{"formula": "BaPtAs", "sg": "P63/mmc, No. 194", "xc": "DFT-PBEsol", "density of states within about 0.4 eV of the Fermi level [states/eV per atom]": 0.574}
{"formula": "LaYNi2C4", "sg": "Pmm2, No. 25", "case": "1/1 superlattice", "xc": "DFT-PBEsol", "density of states within about 0.4 eV of the Fermi level [states/eV per atom]": 0.382}